DFT results

CrPd2 (space group P21/m, no. 11), +1.2% biaxial strain in the (001) plane by DFT-r2SCAN -> density of states within about 0.4 eV of the Fermi level 0.968 states/eV per atom, largest spin moment on one atom 3.414 μB